Computed values

[GGA-PBEsol] Co2SrGe2 (I4/mmm, tetragonal), lattice parameters set to LaCo2Ge2 values: density of states within about 0.2 eV of the Fermi level = 0.565 states/eV per atom, Drude plasma energy (mean over directions) = 3.581 eV, Drude plasma energy (in the basal plane) = 3.275 eV, Drude plasma energy (along c) = 4.125 eV, resistivity times mean free path, ρλ (mean over directions) = 17.27 10⁻¹⁶ Ω m², resistivity times mean free path, ρλ (in the basal plane) = 17.94 10⁻¹⁶ Ω m²
[r2SCAN+rVV10] Nb2ZrBa3O9 (P4/mmm, tetragonal): density of states within about 0.4 eV of the Fermi level = 0.180 states/eV per atom